DFT results

With PBEsol, we obtain for HfRu2TiN2 (Pm) a formation energy of -0.7 eV per atom.